Simulation summary

Compound & Symmetry & System & Theory & Remark & Result \\
\hline
Sc₃InS₆ & R3 & missing sulfur atom, 9b (0.0, 0.69, 0.6) & r2SCAN with HSE06 band edges & further charges may be stable & (2+/0) level relative to the valence band maximum 1.66 eV; (2+/0) level's depth below the conduction band minimum 0.74 eV \\
AgGaTeSe & Cc & F on Se's site, in the growth that favours it most & r2SCAN+rVV10 with HSE06 band edges & - & formation energy in the +1 charge state with the Fermi level at the valence band maximum 1.11 eV; formation energy in the 0 charge state with the Fermi level at the valence band maximum 2.24 eV; formation energy in the -1 charge state with the Fermi level at the valence band maximum 2.58 eV \\
silicon disulfide & P2₁/c & substitutional phosphorus impurity at the sulfur site, Wyckoff site 4e at 0.25, 0.14, 0.49, growth conditions giving the lowest defect formation energy & r2SCAN+rVV10 with HSE06 band edges & - & formation energy in the +3 charge state with the Fermi level at the valence band maximum 0.65 eV; formation energy in the +2 charge state with the Fermi level at the valence band maximum 0.68 eV; formation energy in the +1 charge state with the Fermi level at the valence band maximum 0.19 eV; formation energy in the 0 charge state with the Fermi level at the valence band maximum 1.28 eV; formation energy in the -1 charge state with the Fermi level at the valence band maximum 3.52 eV \\
BaAs₂(011) surface & Pc & As-terminated, with Ba beneath, from the bulk band edges & HSE & - & electron affinity 3.1 eV \\